CuAcSbH (space group P3m1) / r2SCAN meta-GGA / average QTAIM charge of Ac 1.82 e / average QTAIM charge of Cu -0.12 e / average QTAIM charge of Sb -1.13 e / average QTAIM charge of H -0.57 e
C11H21AlO6 (space group P-1) / r2SCAN+rVV10 / convex hull distance ΔE_hull 240 meV per atom / E_coh 4.42 eV per atom / mass density 1.29 g/cm3
Ni3NbMg2Sb3 (space group Cc) / r2SCAN meta-GGA / niobium 4d occupation number per atom 4.4 / DOS-weighted average of E − E_VBM over occupied Nb 4d states -2.73 eV / nickel 3d occupation number per atom 9.0 / DOS-weighted average of E − E_VBM over occupied Ni 3d states -2.36 eV / antimony 5s occupation number per atom 1.6 / DOS-weighted average of E − E_VBM over occupied Sb 5s states -10.25 eV
C5H8AgBrN2 (space group C2/c) / r2SCAN+rVV10 / elastic stiffness constant C44 5.0 GPa / elastic stiffness constant C55 4.1 GPa / elastic stiffness constant C66 6.7 GPa / elastic stiffness constant C15 2.4 GPa / elastic stiffness constant C25 -0.8 GPa / elastic stiffness constant C35 0.3 GPa
TlRb4Br5 (space group I4/m) / r2SCAN shifted to the HSE06 gap + spin-orbit coupling / lowest photon energy with direct absorption coefficient α_dir ≥ 1 μm⁻¹ 4.17 eV / calculated absorption onset energy minus bandgap 0.00 eV / lowest photon energy with direct absorption coefficient α_dir ≥ 10 μm⁻¹ 4.17 eV / α at 589 nm (direct transitions only) 0.00 per μm / ideal PCE at 0.5 μm absorber thickness (direct transitions only) 0.0 %
InAu (space group Pnma) / r2SCAN meta-GGA / CIE 1976 lightness 91 / a* 0.00 / CIELAB b* 0.00 / C* value in CIELAB color space 0.00
MnZn4S5 (space group Cm) / r2SCAN meta-GGA / average QTAIM charge of Zn 0.96 e / average QTAIM charge of Mn 1.22 e / average QTAIM charge of S -1.02 e
MgSe2 (space group Pnnm) / r2SCAN meta-GGA / formation energy -1.0 eV per atom
Ni2Li6O7 (space group P-1) / r2SCAN+U / net magnetization 0.0 μB per atom
CuRh2La2Ge3 (space group Amm2) / r2SCAN meta-GGA / nearest-neighbour Cu–Ge distance 2.40 angstrom / nearest-neighbour Rh–Ge distance 2.48 angstrom / nearest-neighbour La–Ge distance 3.22 angstrom
Mg5ZrAg6 (space group Immm) / r2SCAN meta-GGA / average QTAIM charge of Mg 1.55 e / average QTAIM charge of Zr 1.43 e / average QTAIM charge of Ag -1.53 e
GaFe8NbTa2 (space group P3m1) / r2SCAN meta-GGA / tantalum 5d occupation number per atom 4.1 / band center ε_5d − EF of occupied Ta states -2.67 eV / niobium 4d occupation number per atom 4.4 / band center ε_4d − EF of occupied Nb states -2.60 eV / iron 3d occupation number per atom 6.8 / band center ε_3d − EF of occupied Fe states -2.61 eV
RhNiFeNb (space group Pmmm) / r2SCAN meta-GGA / imaginary part of the interband dielectric function at 0.5 eV 37 / imaginary part of the interband dielectric function at 0.75 eV 32 / imaginary part of the interband dielectric function at 1 eV 25 / imaginary part of the interband dielectric function at 1.25 eV 30 / imaginary part of the interband dielectric function at 1.5 eV 39 / imaginary part of the interband dielectric function at 2 eV 49
V4Cr2Ga (space group R-3m) / r2SCAN meta-GGA / position of the reflectivity dip 720 nm / reflectance at the local minimum of the reflection spectrum 53 %
In2Mg3Ca3 (space group P-62m) / r2SCAN meta-GGA / imaginary part of the interband dielectric function at 0.5 eV 50 / imaginary part of the interband dielectric function at 0.75 eV 48 / imaginary part of the interband dielectric function at 1 eV 33 / imaginary part of the interband dielectric function at 1.25 eV 39 / imaginary part of the interband dielectric function at 1.5 eV 23 / imaginary part of the interband dielectric function at 2 eV 8.5
AlHfSc2N (space group P4/mmm) / r2SCAN meta-GGA / Drude plasma frequency 3.98 eV / RMS Fermi velocity 4.57 ×10⁵ m/s / resistivity–mean free path product (ρλ) 14.4 ×10⁻¹⁶ Ω m² / smallest intraband plasma frequency 3.91 eV / largest intraband plasma frequency 4.13 eV / ρ0λ along the best axis 13.5 ×10⁻¹⁶ Ω m²